Simulation summary

With r2SCAN, we obtain for 193Ir Mössbauer spectroscopy of VIr₂Zn intermetallic (P4/mmm, #123) an Ir quadrupole splitting of 2.77 mm/s, an Ir-site Vzz of 18.0 ×10²¹ V/m² and an asymmetry parameter η of the Ir EFG tensor of 0.00.

Calculations on NiPd₃Ga intermetallic (C2/m, #12) with r2SCAN yield a ⟨V_Bader⟩(Ni) of 11.0 Å³, a ⟨V_Bader⟩(Pd) of 15.7 Å³ and a ⟨V_Bader⟩(Ga) of 11.4 Å³.